Calculated properties

r2SCAN+rVV10 predicts that monoclinic MnAgP2Se6 [C2] has an E_exf of 17.5 meV Å⁻², an exfoliation energy of 61 meV/atom, a single-layer work function Φ of 5.50 eV and a monolayer total magnetic moment of 4 μB per formula unit.
r2SCAN+rVV10 predicts that monoclinic CrMn2Se6 [C2/m] has an E_exf of 20.4 meV Å⁻², an exfoliation energy of 73 meV/atom, an exfoliation energy from a more stable stacking of 22.6 meV Å⁻², a N(EF) of the monolayer of 0.20 per eV per atom and a single-layer work function Φ of 5.77 eV.
r2SCAN+rVV10 gives monoclinic VPdSe4 [Cm] an E_exf of 22.8 meV Å⁻², an exfoliation energy of 81 meV/atom, an exfoliation energy from a more stable stacking of 23.2 meV Å⁻² and a vacuum potential jump across the isolated layer of 0.08 eV.
r2SCAN+rVV10 predicts that rhombohedral Sn2InLiCl6 [R3] has an E_exf of 14.3 meV Å⁻², an exfoliation energy of 58 meV/atom and a vacuum potential jump across the isolated layer of 0.23 eV.
r2SCAN+rVV10 predicts that monoclinic Au2NiBa8 [C2/m] has an E_exf of 37.3 meV Å⁻², an exfoliation energy of 235 meV/atom, a N(EF) of the monolayer of 0.68 per eV per atom, a single-layer work function Φ of 2.44 eV and a vertical distance between the top and bottom atoms of a layer of 5.12 angstrom.
r2SCAN+rVV10 predicts that rhombohedral PaHI2 [R3m] has an E_exf of 16.2 meV Å⁻², an exfoliation energy of 56 meV/atom, a single-layer work function Φ of 3.55 eV and a monolayer total magnetic moment of 2 μB per formula unit.
r2SCAN+rVV10 predicts that tetragonal BiPd5Se2 [I4/mmm] has an E_exf of 32.3 meV Å⁻², an exfoliation energy of 70 meV/atom, a N(EF) of the monolayer of 0.45 per eV per atom, a single-layer work function Φ of 4.88 eV and a vertical distance between the top and bottom atoms of a layer of 6.62 angstrom.
r2SCAN+rVV10 predicts that trigonal Bi2Ba2Se5 [P-3m1] has an E_exf of 18.6 meV Å⁻², an exfoliation energy of 34 meV/atom and a single-layer ionisation potential of 6.61 eV.
r2SCAN+rVV10 predicts that rhombohedral Ac2PbI2 [R-3m] has an E_exf of 11.0 meV Å⁻², an exfoliation energy of 44 meV/atom and a single-layer ionisation potential of 4.49 eV.
r2SCAN+rVV10 gives rhombohedral TaNSe [R-3m] an E_exf of 20.7 meV Å⁻², an exfoliation energy of 36 meV/atom and a single-layer ionisation potential of 5.48 eV.
r2SCAN+rVV10 gives trigonal InZnSbF6 [P3] an E_exf of 14.2 meV Å⁻², an exfoliation energy of 45 meV/atom, an E_exf (unrelaxed layer) of 26.4 meV Å⁻² and a vacuum potential jump across the isolated layer of 1.24 eV.
r2SCAN+rVV10 predicts that monoclinic AsP2 [C2/m] has an E_exf of 18.8 meV Å⁻², an exfoliation energy of 79 meV/atom, a N(EF) of the monolayer of 0.11 per eV per atom, a single-layer work function Φ of 5.56 eV and a vertical distance between the top and bottom atoms of a layer of 2.66 angstrom.